When KCl (P63/mmc) is calculated with LDA, the lowest zone-centre optic mode frequency (negative when imaginary) is 59.85 cm⁻¹.